Calculated properties

With PBEsol on HSE06 geometries, we obtain for a Ti interstitial defect in wurtzite gallium nitride (charge +3, spin 1/2, about Cs symmetry, nucleus: Ga with 4 N at 1.84 to 2.04 Å and 1 Ti at 2.51 Å, 2.51 Å from the atom with the most spin, mean of 2 alike) an e²qQ/h for ⁶⁹Ga of -49.6 MHz and a local spin population from Voronoi analysis of 0.008 electrons.